DFT results

formula & symmetry & method & net magnetic moment [μB/atom] \\
\hline
rock-salt ScN & Fm$\bar{3}$m & HSE06 & 0.00 \\
hexagonal RhCo$_3$ & P6$_3$/mmc & r2SCAN & 1.61 \\
kappa-Mo$_4$Hf$_9$Si & - & r2SCAN & 0.00 \\
cubic Pd$_2$Co$_3$Fe$_{11}$ & Pm$\bar{3}$m & r2SCAN & 2.38 \\
HgBrF & Pnma & r2SCAN & 0.00 \\
hexagonal WTa$_2$C$_3$ & P6$_3$/mmc & r2SCAN & 0.00 \\
BeBS2 & I-42m & r2SCAN+rVV10 & 0.00 \\
rhombohedral Be$_4$Ti$_2$B$_2$C$_3$ & R$\bar{3}$m & r2SCAN+rVV10 & 0.00 \\
CaTeO3 & P21 & r2SCAN & 0.00 \\
CaGeF6 & Fm-3m & r2SCAN & 0.00 \\
orthorhombic PdRb$_2$Se$_2$ & Immm & r2SCAN & 0.00 \\
monoclinic Al$_4$Ba$_3$O$_9$ & C2 & r2SCAN & 0.00 \\
monoclinic Al(OH)$_3$·H$_2$O & Pc & r2SCAN+D4 & 0.00 \\
AgCuS4 & P2/m & r2SCAN+rVV10 & 0.00 \\
tetragonal Al$_2$Pt$_2$Eu & I4/mmm & r2SCAN & 0.00 \\
LBO (LiB$_3$O$_5$) & Pna2$_1$ & HSE06 & 0.00 \\